DFT results

| compound | case | method | remark | result |
|---|---|---|---|---|
| amorphous indium gallium zinc oxide with an atomic ratio of In:Ga:Zn = 2:1:1 | In atom (bonded to 5 O; to 6 O without the defect; 2.23 Å from the defect) at an O vacancy (charge +2; the missing O was bonded to 2 In and 2 Ga; nearest metals In at 2.2 Å, In at 2.5 Å, Ga at 2.5 Å, Ga at 2.6 Å and In at 3.0 Å) | HSE06 on r2SCAN geometries | such values missed their lab check, which had only other elements; a learned potential made the glass; includes a lasting rearrangement of the glass | ¹¹⁵In quadrupolar coupling constant C_Q 269 MHz |
| amorphous form of InGaZnO4 | In atom (bonded to 6 O; 3.08 Å from the defect) at interstitial H (charge -1; as a hydroxyl; nearest metals Ga at 2.3 Å, Ga at 2.5 Å, Zn at 2.8 Å, In at 2.9 Å and In at 3.0 Å) | HSE06 on r2SCAN geometries | such values missed their lab check, which had only other elements; a learned potential made the glass; it may ionize in a larger cell; metals trap two of the electrons, and in HSE06 such forms are almost never as stable as charge +1; includes a lasting rearrangement of the glass | ¹¹⁵In quadrupolar coupling constant C_Q -213 MHz |
| amorphous indium gallium zinc oxide with an atomic ratio of In:Ga:Zn = 2:2:1 | In atom (bonded to 5 O at 2.05 to 2.37 Å), quenched structure 2, no defects | HSE06 on r2SCAN geometries | such values missed their lab check, which had only other elements; a learned potential made the glass | ¹¹⁵In quadrupolar coupling constant C_Q 298 MHz |
| amorphous indium gallium zinc oxide with an atomic ratio of In:Ga:Zn = 2:3:1 | In atom (bonded to 6 O at 2.08 to 2.30 Å), quenched structure 1, no defects | LAK on r2SCAN geometries | such values missed their lab check, which had only other elements; a learned potential made the glass | ¹¹⁵In quadrupolar coupling constant C_Q -273 MHz |
| amorphous In-Zn oxide (In:Zn = 5:1) | In atom (bonded to 6 O; 3.54 Å from the defect) at an O vacancy holding two H (charge 0; as two H on metals; the missing O was bonded to 4 In and 1 Zn; nearest metals Zn at 1.7 Å, In at 2.4 Å, In at 2.6 Å, In at 2.7 Å and In at 2.7 Å) | r2SCAN | such values missed their lab check, which had only other elements; a learned potential made the glass | ¹¹⁵In quadrupolar coupling constant C_Q -215 MHz; EFG asymmetry parameter η 0.04 |
| amorphous indium gallium zinc oxide with an atomic ratio of In:Ga:Zn = 3:1:1 | In atom (with a share of the trapped electrons; neighbours O at 2.04, 2.06, 2.17 and 2.36 Å; nearest metal Ga at 2.66 Å; 1.77 Å from the defect) at an O vacancy (charge 0; the missing O was bonded to 3 In and 1 Ga; nearest metals Ga at 1.6 Å, In at 1.8 Å, In at 2.4 Å, In at 2.7 Å and In at 3.4 Å) | HSE06 on r2SCAN geometries | such values missed their lab check, which had only other elements; a learned potential made the glass | ¹¹⁵In quadrupolar coupling constant C_Q -233 MHz; EFG asymmetry parameter η 0.63 |
| amorphous indium gallium oxide with an atomic In:Ga ratio of 1:2 | In atom (bonded to 5 O at 2.07 to 2.18 Å), quenched structure 1, no defects | LAK on r2SCAN geometries | such values missed their lab check, which had only other elements; a learned potential made the glass | ¹¹⁵In quadrupolar coupling constant C_Q -242 MHz |
| amorphous indium gallium oxide with an atomic In:Ga ratio of 2:1 | In atom (bonded to 6 O at 2.12 to 2.24 Å), quenched structure 2, no defects | r2SCAN with semicore states | such values missed their lab check, which had only other elements; a learned potential made the glass; the sign means little, as η is near 1 | ¹¹⁵In quadrupolar coupling constant C_Q 155 MHz |
| amorphous indium gallium zinc oxide with an atomic ratio of In:Ga:Zn = 3:1:2 | In atom (bonded to 5 O; 2.72 Å from the defect) at interstitial H (charge +1; as a hydroxyl; nearest metals In at 2.6 Å, In at 2.6 Å, In at 2.7 Å, Ga at 2.8 Å and Ga at 2.9 Å) | r2SCAN | such values missed their lab check, which had only other elements; a learned potential made the glass | ¹¹⁵In quadrupolar coupling constant C_Q 215 MHz; EFG asymmetry parameter η 0.64 |
| amorphous indium gallium zinc oxide with an atomic ratio of In:Ga:Zn = 4:1:1 | In atom (neighbours O at 2.07, 2.13, 2.15, 2.16, 2.24 and 2.37 Å; nearest metal Zn at 2.94 Å; 2.81 Å from the defect) at interstitial H (charge +1; as a hydroxyl; nearest metals In at 2.5 Å, In at 2.6 Å, In at 2.8 Å, Ga at 3.1 Å and In at 3.1 Å) | LAK on r2SCAN geometries | such values missed their lab check, which had only other elements; a learned potential made the glass | ¹¹⁵In quadrupolar coupling constant C_Q 233 MHz; EFG asymmetry parameter η 0.75 |
| amorphous indium gallium zinc oxide with an atomic ratio of In:Ga:Zn = 2:1:2 | In atom (bonded to 6 O; to 5 O without the defect; 3.87 Å from the defect) at interstitial H (charge -1; as H on metal; nearest metals Zn at 1.6 Å, In at 2.1 Å, Zn at 2.5 Å, Ga at 2.5 Å and Zn at 3.2 Å) | HSE06 on r2SCAN geometries | such values missed their lab check, which had only other elements; a learned potential made the glass; usually not the lowest form at this charge; includes a lasting rearrangement of the glass | ¹¹⁵In quadrupolar coupling constant C_Q 171 MHz |
| amorphous indium zinc oxide with an atomic In:Zn ratio of 1:1 | In atom (bonded to 6 O; to 5 O without the defect; 2.91 Å from the defect) at an O vacancy (charge +2; the missing O was bonded to 2 In and 1 Zn; nearest metals In at 2.1 Å, Zn at 2.2 Å, In at 2.3 Å, Zn at 2.9 Å and In at 2.9 Å) | LAK on r2SCAN geometries | such values missed their lab check, which had only other elements; a learned potential made the glass | ¹¹⁵In quadrupolar coupling constant C_Q -201 MHz |
| amorphous indium zinc oxide with an atomic In:Zn ratio of 2:1 | In atom (bonded to 6 O; 3.20 Å from the defect) at an O vacancy (charge +2; the missing O was bonded to 3 In; nearest metals In at 2.2 Å, In at 2.4 Å, In at 2.6 Å, In at 3.2 Å and Zn at 3.3 Å) | r2SCAN | such values missed their lab check, which had only other elements; a learned potential made the glass | ¹¹⁵In quadrupolar coupling constant C_Q -139 MHz; EFG asymmetry parameter η 0.52 |
| amorphous In-Ga oxide (In:Ga = 3:1) | In atom (bonded to 6 O at 2.04 to 2.54 Å), defect-free, quenched sample 3 | r2SCAN | such values missed their lab check, which had only other elements; a learned potential made the glass | ¹¹⁵In quadrupolar coupling constant C_Q -375 MHz; EFG asymmetry parameter η 0.57 |
| amorphous indium zinc oxide with an atomic In:Zn ratio of 1:3 | In atom (bonded to 5 O and 1 H; to 6 O without the defect; 1.96 Å from the defect) at an O vacancy holding two H (charge 0; as two H on metals; the missing O was bonded to 1 In and 3 Zn; nearest metals Zn at 2.1 Å, Zn at 2.1 Å, Zn at 2.3 Å, In at 2.3 Å and Zn at 3.2 Å) | LAK on r2SCAN geometries | such values missed their lab check, which had only other elements; a learned potential made the glass | ¹¹⁵In quadrupolar coupling constant C_Q 135 MHz |
| amorphous indium gallium zinc oxide with an atomic ratio of In:Ga:Zn = 5:1:3 | In atom (bonded to 5 O; to 6 O without the defect; 2.89 Å from the defect) at interstitial H (charge -1; as H on metal; nearest metals Zn at 1.7 Å, In at 1.9 Å, In at 2.9 Å, Zn at 3.1 Å and In at 3.5 Å) | LAK on r2SCAN geometries | such values missed their lab check, which had only other elements; a learned potential made the glass; usually not the lowest form at this charge; includes a lasting rearrangement of the glass | ¹¹⁵In quadrupolar coupling constant C_Q 304 MHz |
| amorphous In-Ga-Zn oxide (In:Ga:Zn = 1:1:2) | In atom (with a share of the trapped electrons; neighbours O at 2.11, 2.23, 2.24, 2.32 and 2.32 Å; nearest metal In at 2.86 Å; 3.62 Å from the defect) at an O vacancy holding one H (charge -1; as H on metal; the missing O was bonded to 1 In and 2 Zn; nearest metals Zn at 1.9 Å, Zn at 2.3 Å, Zn at 2.9 Å, In at 2.9 Å and Zn at 3.3 Å) | LAK on r2SCAN geometries | such values missed their lab check, which had only other elements; a learned potential made the glass; it may ionize in a larger cell; metals trap two of the electrons, and in HSE06 such forms are almost never as stable as charge +1; includes a lasting rearrangement of the glass | ¹¹⁵In quadrupolar coupling constant C_Q 142 MHz; EFG asymmetry parameter η 0.46 |
| amorphous indium gallium zinc oxide with an atomic ratio of In:Ga:Zn = 10:1:1 | In atom (bonded to 6 O; 3.84 Å from the defect) at an O vacancy (charge +2; the missing O was bonded to 3 In and 1 Zn; nearest metals Zn at 2.3 Å, In at 2.3 Å, In at 2.4 Å, In at 2.7 Å and Zn at 3.1 Å) | r2SCAN | such values missed their lab check, which had only other elements; a learned potential made the glass | ¹¹⁵In quadrupolar coupling constant C_Q -247 MHz; EFG asymmetry parameter η 0.65 |
| amorphous In2O3 | In atom (bonded to 4 O; to 5 O without the defect; 2.33 Å from the defect) at an O vacancy (charge 0; the missing O was bonded to 3 In; nearest metals In at 1.7 Å, In at 2.1 Å, In at 2.3 Å, In at 3.3 Å and In at 4.0 Å) | r2SCAN | such values missed their lab check, which had only other elements; a learned potential made the glass; the structure isn't a minimum in HSE06; it may ionize in a larger cell | ¹¹⁵In quadrupolar coupling constant C_Q 233 MHz; EFG asymmetry parameter η 0.68 |
| amorphous In-Ga-Zn oxide (In:Ga:Zn = 4:2:3) | In atom (bonded to 5 O at 2.05 to 2.25 Å) (the higher in coupling of 2 such), defect-free, quenched sample 6 | r2SCAN with semicore states | such values missed their lab check, which had only other elements; a learned potential made the glass | ¹¹⁵In quadrupolar coupling constant C_Q 234 MHz |
| amorphous indium zinc oxide with an atomic In:Zn ratio of 1:2 | In atom (bonded to 6 O; 3.70 Å from the defect) at interstitial H (charge -1; as H on metal; nearest metals Zn at 1.6 Å, In at 2.0 Å, Zn at 2.3 Å, Zn at 2.8 Å and In at 3.3 Å) | HSE06 on r2SCAN geometries | such values missed their lab check, which had only other elements; a learned potential made the glass; usually not the lowest form at this charge | ¹¹⁵In quadrupolar coupling constant C_Q -232 MHz |
| amorphous indium gallium oxide with an atomic In:Ga ratio of 1:1 | In atom (bonded to 5 O; 3.51 Å from the defect) at an O vacancy holding one H (charge -1; as H on metal; the missing O was bonded to 4 In; nearest metals In at 2.1 Å, In at 2.3 Å, In at 2.3 Å, In at 2.6 Å and Ga at 3.1 Å) | r2SCAN | such values missed their lab check, which had only other elements; a learned potential made the glass; it may ionize in a larger cell; metals trap two of the electrons, and in HSE06 such forms are almost never as stable as charge +1 | ¹¹⁵In quadrupolar coupling constant C_Q -185 MHz; EFG asymmetry parameter η 0.52 |
| amorphous indium gallium zinc oxide with an atomic ratio of In:Ga:Zn = 5:1:6 | In atom (bonded to 6 O at 2.03 to 2.47 Å), quenched structure 4, no defects | r2SCAN with semicore states | such values missed their lab check, which had only other elements; a learned potential made the glass | ¹¹⁵In quadrupolar coupling constant C_Q -357 MHz |